DFT results

Crystal; Space group; System; Functional; Remark; Largest lasting moment of a d shell in the paramagnet [μB]; Largest instantaneous moment of a d shell [μB]
C15 TaCo₂; -; Cr_Ta, 1 of 8 replaced; PBEsol+DMFT; -; 2.987; 3.389
shandite Co₃Sn₂Se₂; R-3m, rhombohedral; neutral V_Se, simulation box of 28 atoms; PBEsol+DMFT; -; 0.912; 1.602
Fe₃In(10-10) surface; P6₃/mmc, hexagonal; film thickness 9.3 Å; PBEsol+DMFT; -; 2.393; 2.666
TiMnCo₄; F-43m, cubic; Cu_Co, 1 of 16 replaced; PBEsol+DMFT; -; 3.668; 3.803
alpha-V2O5; Pmmn; Ni substituting for V, 1 in 8; PBEsol+DMFT; doubtful: differences from other cells or methods may come from unequal k-meshes, smearings or other settings; 0.111; 1.216
FeIr₃; Pm-3m, cubic; In_Ir, 1 of 24 replaced; PBEsol+DMFT; -; 1.291; 2.232
MgNiP; P6₃/mmc, hexagonal; -; PBEsol+DMFT; -; 0.070; 0.941
MoFe₂Pt₃(110) surface; P4/mmm, tetragonal; film thickness 7.6 Å; PBEsol+DMFT; -; 2.866; 2.992